First-principles data

Calculations on a neutral Te-on-S antisite (site 2 of 2) in ordered ZnS₀.₇₅Te₀.₂₅ (Amm2, No. 38) (vs. pure elements, 32 atoms/cell) with DFT (r2SCAN) yield an energy of formation of 0.94 eV.